DFT results

ordered Sn0.5Ge0.5Se (Pmn21) by r²SCAN+rVV10 -> elastic stiffness constant C11 82.2 GPa, elastic stiffness constant C12 12.2 GPa, elastic stiffness constant C13 31.9 GPa, elastic stiffness constant C22 50.8 GPa, elastic stiffness constant C23 15.0 GPa, elastic stiffness constant C33 35.9 GPa
Ag3Bi3TiS8 (R-3m) by r²SCAN -> centroid of the occupied Ti 3d PDOS (E_VBM = 0) -3.18 eV, 3p orbital population per S atom (occupied states) 4.7, centroid of the occupied S 3p PDOS (E_VBM = 0) -3.21 eV
Ca2YAgS4 (P2/m) by r²SCAN -> average Bader volume per Ag atom 19.3 Å³, average Bader volume per Ca atom 13.1 Å³, average Bader volume per Y atom 14.5 Å³, average Bader volume per S atom 29.5 Å³
Ca2Pd5Cu5 (Pmmm) by r²SCAN -> optical reflectivity R at 450 nm 51 %, optical reflectivity R at 550 nm 52 %, optical reflectivity R at 633 nm 58 %, optical reflectivity R at 650 nm 58 %